Calculated properties

Within rev-vdW-DF2, an ordered monolayer of the thiol C18H38S (R-SH → RS* + ½ H2, R = octadecyl) on clean Ag(111) single-crystal surface (coverage 4.63 molecules nm⁻², 1 per surface cell) (remark: not checked against measurements) is found to have a work function of the uncoated surface of 4.77 eV.

An ordered monolayer of the thiol C10H5F17S (R-SH → RS* + ½ H2, R = 1H,1H,2H,2H-perfluorodecyl) on bare Cu(100) (2.63 molecules per nm², 1 per cell) was studied in r2SCAN+rVV10 on rev-vdW-DF2 geometries (remark: not checked against measurements), where its work function of the uncoated surface equals 4.66 eV.

Within optB88-vdW on rev-vdW-DF2 geometries, an ordered monolayer of the carboxylic acid C3H6O2 (R-COOH → RCOO* + ½ H2, R = ethyl) on clean Mo(110) single-crystal surface (coverage 4.77 molecules nm⁻², 1 per surface cell) (remark: not checked against measurements; noisy by about 0.05 eV) is found to have a work function of the uncoated surface of 4.85 eV.

An ordered monolayer of the carboxylic acid C19H38O2 (R-COOH → RCOO* + ½ H2, R = octadecyl) on clean W(110) single-crystal surface (coverage 4.04 molecules nm⁻², 2 per surface cell) was studied in optB88-vdW on rev-vdW-DF2 geometries (remark: not checked against measurements; noisy by about 0.05 eV), where its work function of the uncoated surface equals 5.06 eV.